Simulation summary

r2SCAN+rVV10//rev-vdW-DF2 run on CoI₂ on the Co/Si-terminated (100) surface of CoSi (remark: the same calculation in rev-vdW-DF2 missed its lab check on binding energies; the slab's lower magnetic state isn't used) finished: Gibbs free energy change on adsorption (harmonic) at 200 °C and 10 Pa = -2.58 eV, Gibbs free energy change on adsorption (harmonic) at 300 °C and 10 Pa = -2.29 eV, Gibbs free energy change on adsorption (harmonic) at 400 °C and 10 Pa = -2.01 eV
optB88-vdW//rev-vdW-DF2 run on adsorbed 1,3-C6H8 (cyclohexadiene) on Ru(0001), chd: 1,3-cyclohexadiene (remark: the same calculation in rev-vdW-DF2 missed its lab check on binding energies) finished: Gibbs free energy change on adsorption (harmonic) at 200 °C and 10 Pa = -0.97 eV, Gibbs free energy change on adsorption (harmonic) at 300 °C and 10 Pa = -0.69 eV, Gibbs free energy change on adsorption (harmonic) at 400 °C and 10 Pa = -0.41 eV